DFT results

monoclinic aluminum vanadate in C2/m / GW (G₀W₀@HSE06) / calculated E_gap: 4.81 eV
MgTlAs in P4/nmm, on the lattice of MgTlSb / GLLB-SC / calculated E_gap: 0.29 eV